| crystal | case | theory | remark | Mo-centred 5s character of the orbital holding the additional electron in the structurally relaxed anion [%] | Mo-centred 4d character of the orbital holding the additional electron in the structurally relaxed anion [%] | residual weight of the relaxed anion's extra-electron orbital after projecting out the occupied free-atom shells [%] | r_rms (added-electron orbital, anion at its optimized geometry) [Å] |
|---|---|---|---|---|---|---|---|
| gaseous Mo(CO)(NO) | name: carbonyl(nitrosyl)molybdenum | ωB97M-V//ωB97X-D3(BJ) | spin-contaminated | 65 | 8 | 20 | 2.3 |